the reaction Ru(dmpd)* + O* → Ru* + CH3C(CH2)CHC(CH3)CH2O* on Ru(0001), dmpd: 2,4-dimethylpentadienyl | optB88-vdW//rev-vdW-DF2 (remark: this method puts whole depositions too far uphill) | reaction energy for separately adsorbed reactants and products: 0.84 eV
dissociation of adsorbed SiH2I into adsorbed SiH2 and I on Mo(110) | RPBE//rev-vdW-DF2 (remark: not checked against measurements) | reaction energy for separately adsorbed reactants and products: -1.20 eV